Computed values

| compound | symmetry | theory | result |
|---|---|---|---|
| beryllium zinc cadmium oxide Be2ZnCdO4 | Pm, #6 | GGA-PBEsol | Hill shear modulus 61.76 GPa; isotropic Young's modulus in the Voigt–Reuss–Hill (VRH) scheme 163.0 GPa; highest zone-center phonon frequency of the computed cell 873.5 cm-1; mixing enthalpy with respect to Pmn21 BeZnO2 and Pmn21 BeCdO2 38.38 meV atom⁻¹ |
| BaSrNF | R3m | SevenNet-l3i5 (machine-learned potential) | Hill shear modulus 26.25 GPa; isotropic Young's modulus in the Voigt–Reuss–Hill (VRH) scheme 65.49 GPa; elastic constant C11 85.08 GPa; elastic constant C12 26.46 GPa; elastic constant C13 20.65 GPa; elastic constant C33 83.17 GPa |
| Al6NP2As3 | Cm, #8 | PET-MAD-S 1.6 (machine-learned potential) | Hill shear modulus 48.08 GPa; isotropic Young's modulus in the Voigt–Reuss–Hill (VRH) scheme 120.8 GPa; highest zone-center phonon frequency of the computed cell 582.1 cm-1; Poisson's ratio from the Hill-averaged bulk and shear moduli 0.256; Vickers hardness predicted by an empirical model 7.261 GPa; longitudinal wave velocity of the polycrystalline aggregate 6.704 km/s |
| Y4AsO4Cl | P2/m, #10 | GGA-PBE | Hill shear modulus 55.57 GPa; isotropic Young's modulus in the Voigt–Reuss–Hill (VRH) scheme 140.8 GPa; Poisson's ratio from the Hill-averaged bulk and shear moduli 0.267 |